When the reaction Hf(NMe2)4 → Hf(NMe2)3* + NMe2* (Hf(NMe2)4 = tetrakis(dimethylamido)hafnium) at a full inhibitor layer of methoxytrimethylsilane (bound by SiMe3(OMe) → SiC4H11O* + ½ H2; 2.5 per nm²) on clean Ru(0001) (1.57 nm² cell) is calculated with optB88-vdW//r2SCAN+rVV10 (remark: not checked against measurements; the inhibitors move aside, over an unknown barrier), the reaction energy from the separated reactants to the adsorbed products is -0.20 eV.

When a Zn atom (bonded to 4 O; 2.61 Å from the defect) at interstitial H (charge -1; as a hydroxyl; nearest metals Zn at 2.6 Å, Zn at 2.6 Å, In at 2.7 Å, Ga at 2.8 Å and Ga at 3.1 Å) in low-density a-InGaZnO$_{4}$ model with ρ = 4.75 g·cm⁻³ is calculated with DFT-r2SCAN (remark: such values missed their lab check; a learned potential made the glass; metals trap two of the electrons, and in HSE06 such forms are almost never as stable as charge +1), the C_Q (e²qQ/h) of ⁶⁷Zn is 29.6 MHz and the η (EFG) is 0.48.